Y5Cu4Al (space group P4/mmm); DFT (PBEsol); lowest q = 0 optical phonon frequency ν_opt (minus sign if imaginary) 48.58 1/cm
rhombohedral Cu2SnBr6 (space group R-3, rhombohedral); PET-OMAD-S+D3(BJ) (machine-learned potential); lowest q = 0 optical phonon frequency ν_opt (minus sign if imaginary) 38.58 1/cm
tetragonal Pt4Ni3Sn (space group I4/mmm, tetragonal); r2SCAN meta-GGA (remark: doubtful); lowest q = 0 optical phonon frequency ν_opt (minus sign if imaginary) -216.4 1/cm
tetragonal CaLaS2 (space group P4/mmm, tetragonal); DFT (PBEsol); lowest q = 0 optical phonon frequency ν_opt (minus sign if imaginary) 110.1 1/cm
WCo3Al2 (space group P4/mmm); PET-OMat-S (machine-learned potential); lowest q = 0 optical phonon frequency ν_opt (minus sign if imaginary) 122.5 1/cm
rhombohedral NbNi3 (space group R-3m, rhombohedral); DFT (PBEsol); lowest q = 0 optical phonon frequency ν_opt (minus sign if imaginary) 111.3 1/cm
tetragonal PtNi2CuAl4 (space group P4mm, tetragonal); MACE-MPA-0 (machine-learned potential); lowest q = 0 optical phonon frequency ν_opt (minus sign if imaginary) 65.23 1/cm
V5Pt4Ni (space group P4/mmm); DFT (PBEsol); lowest q = 0 optical phonon frequency ν_opt (minus sign if imaginary) 52.21 1/cm
trigonal Ti6In2N (space group P-3m1, trigonal); DFT (PBEsol); lowest q = 0 optical phonon frequency ν_opt (minus sign if imaginary) 84.51 1/cm
hexagonal Nb2PtGa3 (space group P63/mmc, hexagonal); DFT (PBEsol); lowest q = 0 optical phonon frequency ν_opt (minus sign if imaginary) 58.28 1/cm
tetragonal Fe4Pt4Ni (space group I4/mmm, tetragonal); DFT (PBEsol); lowest q = 0 optical phonon frequency ν_opt (minus sign if imaginary) 79.18 1/cm
orthorhombic NbW3Mo (space group Fmm2, orthorhombic); DFT (PBEsol); lowest q = 0 optical phonon frequency ν_opt (minus sign if imaginary) 73.86 1/cm